Within HSE06, Y₃Cu₂Al [P4/mmm, #123] (remark: doubtful: it includes the strain energy of another functional's geometry) is found to have a formation energy per atom of -0.3 eV atom⁻¹. monoclinic LaTaO₄ was studied in HSE06, where its formation energy per atom equals -3.4 eV atom⁻¹. Within PBEsol, Nb₃N [Pnma, #62] is found to have a formation energy per atom of -0.7 eV atom⁻¹. A sheet of In3GaSe4 [Cm] (1 layer) was studied in LDA (remark: doubtful: it includes the strain energy of another functional's geometry), where its formation energy per atom equals -0.5 eV atom⁻¹.